DFT results

With r2SCAN+rVV10, we obtain for Li2MoO3(TeO3) in R3 an enthalpy of formation of -1.92 eV/atom.

Calculations on demartinite (K2SiF6) with r2SCAN yield a mass density of 2.95 g cm⁻³, a decomposition energy ΔE_d (compound minus competing phases) of -73 meV/atom and a cohesive energy (E_coh) of 4.71 eV/atom. When K2SiF6 (hieratite, Fm-3m) is measured, the density is 2.668 g/cm³ (calculated from unit cell, X-ray).